- amorphous InGaZnO_x (In/Ga/Zn molar ratio 1/3/6), O atom (bonded to 1 In and 2 Zn; to 1 Ga and 2 Zn without the defect; 2.16 Å from the defect) at an O vacancy holding one H (charge -1; as H on metal; the missing O was bonded to 1 Ga and 3 Zn; nearest metals Ga at 1.8 Å, Zn at 2.0 Å, Zn at 2.0 Å, Zn at 2.6 Å and In at 3.3 Å): r2SCAN (remark: such values missed their lab check; a learned potential made the glass; it may ionize in a larger cell; metals trap two of the electrons, and in HSE06 such forms are almost never as stable as charge +1) ¹⁷O quadrupole coupling C_Q (eQV_zz/h) 3.79 MHz, electric-field-gradient (EFG) asymmetry η 0.66
- glassy Ga2O3, O atom (bonded to 3 Ga; to 4 Ga without the defect; 2.06 Å from the defect) at an O vacancy holding one H (charge -1; as H on metal; the missing O was bonded to 3 Ga; nearest metals Ga at 1.9 Å, Ga at 2.0 Å, Ga at 2.2 Å, Ga at 3.0 Å and Ga at 3.2 Å): LAK on r²SCAN geometries (remark: such values missed their lab check; a learned potential made the glass; metals trap two of the electrons) ¹⁷O quadrupole coupling C_Q (eQV_zz/h) 4.43 MHz
- amorphous InGaZnO_x (In/Ga/Zn molar ratio 1/3/2), O atom (bonded to 1 Ga and 4 Zn; to 4 Zn without the defect; 2.89 Å from the defect) at interstitial H (charge -1; as H on metal; nearest metals In at 1.9 Å, Ga at 1.9 Å, Zn at 2.0 Å, Ga at 3.1 Å and Ga at 3.3 Å): HSE06 on r²SCAN geometries (remark: such values missed their lab check; a learned potential made the glass; usually not the lowest form at this charge; the sign means little, as η is near 1) ¹⁷O quadrupole coupling C_Q (eQV_zz/h) 2.25 MHz
- amorphous In-Zn oxide (In:Zn = 2:1), O atom (bonded to 3 In; 3.58 Å from the defect) at an O vacancy (charge +2; the missing O was bonded to 3 In and 1 Zn; nearest metals In at 2.0 Å, Zn at 2.4 Å, In at 2.5 Å, In at 2.6 Å and Zn at 3.2 Å): r2SCAN (remark: such values missed their lab check; a learned potential made the glass) ¹⁷O quadrupole coupling C_Q (eQV_zz/h) 5.57 MHz, electric-field-gradient (EFG) asymmetry η 0.30
- amorphous indium zinc oxide with an atomic In:Zn ratio of 5:1, O atom (bonded to 3 In at 2.08 to 2.10 Å) (the higher in coupling of 2 such), sample 3, generated by quenching, no defect introduced: LAK on r²SCAN geometries (remark: such values missed their lab check; a learned potential made the glass; the sign means little, as η is near 1) ¹⁷O quadrupole coupling C_Q (eQV_zz/h) 2.52 MHz
- amorphous gallium zinc oxide with an atomic Ga:Zn ratio of 5:1, O atom (bonded to 3 Ga; 2.67 Å from the defect) at an O vacancy (charge 0; the missing O was bonded to 2 Ga and 1 Zn; nearest metals Ga at 1.6 Å, Ga at 1.7 Å, Zn at 2.6 Å, Ga at 3.0 Å and Ga at 3.3 Å): HSE06 on r²SCAN geometries (remark: such values missed their lab check; a learned potential made the glass) ¹⁷O quadrupole coupling C_Q (eQV_zz/h) 4.99 MHz
- amorphous InGaZnO_x (In/Ga/Zn molar ratio 3/2/1), O atom (bonded to 1 In and 2 Ga; 3.50 Å from the defect) at interstitial H (charge -1; as H on metal; nearest metals Ga at 1.7 Å, Zn at 1.7 Å, Ga at 2.4 Å, In at 2.9 Å and In at 2.9 Å): LAK on r²SCAN geometries (remark: such values missed their lab check; a learned potential made the glass; usually not the lowest form at this charge) ¹⁷O quadrupole coupling C_Q (eQV_zz/h) 4.12 MHz
- amorphous indium gallium oxide with an atomic In:Ga ratio of 2:1, O atom (bonded to 2 In and 1 Ga at 1.79 to 2.43 Å), sample 3, generated by quenching, no defect introduced: r²SCAN with semicore states (remark: such values missed their lab check; a learned potential made the glass) ¹⁷O quadrupole coupling C_Q (eQV_zz/h) 5.49 MHz
- amorphous In-Ga-Zn oxide (In:Ga:Zn = 2:1:1), O atom (bonded to 2 In and 1 Zn; 3.25 Å from the defect) at interstitial H (charge -1; as a hydroxyl; nearest metals Zn at 2.4 Å, Zn at 2.4 Å, Ga at 2.8 Å, In at 2.9 Å and Ga at 3.0 Å): LAK on r²SCAN geometries (remark: such values missed their lab check; a learned potential made the glass; it may ionize in a larger cell; metals trap two of the electrons, and in HSE06 such forms are almost never as stable as charge +1) ¹⁷O quadrupole coupling C_Q (eQV_zz/h) 4.59 MHz
- amorphous In-Ga oxide (In:Ga = 1:1), O atom (bonded to 3 In and 1 Ga; 2.72 Å from the defect) at an O vacancy holding two H (charge +2; as one H on metal and a hydroxyl; the missing O was bonded to 3 Ga; nearest metals Ga at 1.9 Å, Ga at 2.0 Å, Ga at 2.4 Å, In at 3.3 Å and Ga at 3.3 Å): r2SCAN (remark: such values missed their lab check; a learned potential made the glass) ¹⁷O quadrupole coupling C_Q (eQV_zz/h) -1.66 MHz, electric-field-gradient (EFG) asymmetry η 0.24
- amorphous indium zinc oxide with an atomic In:Zn ratio of 1:5, O atom (bonded to 4 Zn; 3.18 Å from the defect) at an O vacancy with one H 2.7 Å away (charge -1; as H on metal; the missing O was bonded to 4 Zn; the metals nearest to the vacant site are Zn at 1.6 Å, Zn at 1.7 Å, Zn at 1.7 Å, Zn at 2.8 Å and Zn at 3.1 Å): HSE06 on r²SCAN geometries (remark: such values missed their lab check; a learned potential made the glass; metals trap two of the electrons, and in HSE06 such forms are almost never as stable as charge +1) ¹⁷O quadrupole coupling C_Q (eQV_zz/h) 3.48 MHz
- amorphous InGaZnO_x (In/Ga/Zn molar ratio 2/1/2), O atom (bonded to 1 Ga and 3 Zn at 1.87 to 2.18 Å), sample 7, generated by quenching, no defect introduced: r²SCAN with semicore states (remark: such values missed their lab check; a learned potential made the glass) ¹⁷O quadrupole coupling C_Q (eQV_zz/h) 3.40 MHz